Computed values

The band of the Si-O stretch of OH bonded to Si (mixed with the motion of the slab's own bonds; the higher in wavenumber of 2 such; one mode per cell) at the reacting site after the step O-H* + SiH3(NiPr2) → O-SiH3* + HNiPr2 on (101)-oriented alpha-cristobalite SiO2 with 4.9 Q3 Si-OH surface sites per nm² (1.6 nm² cell) was studied in r2SCAN+rVV10 (remark: the product may have lower forms), where its average interatomic distance in the bonds that stretch equals 1.616 Å, its bond-parallel Cartesian force constant k_∥ between the two bonded atoms equals 28.8 eV/Å² and its contribution of the assigned motion to the band equals 70 %.
Within DFT-PBEsol, the band of the N-H stretch of weakly hydrogen-bonded NH bonded to two Si (2 modes per cell) at the reacting site after the step N-H* + N-Hf(NH2)3* → (N)2Hf(NH2)2* + NH3 (earlier: HfCl4 binds at N-H and loses Cl as HCl, then NH3 replaces the grafted group's Cl with NH2, releasing HCl (three times)) on β-phase Si3N4 (0001) surface with areal densities of 6.0 NH2/nm² and 6.0 NH/nm² (1.5 nm² cell) (remark: the product may have lower forms) is found to have an average interatomic distance in the bonds that stretch of 1.033 Å.
The band of the symmetric Ge-H stretch of GeH3 bonded to Ge (one mode per cell) at the reacting site after the step Ge2H6(g) → Ge2H5* + H* (at the two atoms of one dimer (bare Ge and bare Ge)) on otherwise H-terminated Si(001)-2×1 (2.4 nm² cell) was studied in rev-vdW-DF2 (remark: the product may have lower forms), where its average interatomic distance in the bonds that stretch equals 1.542 Å.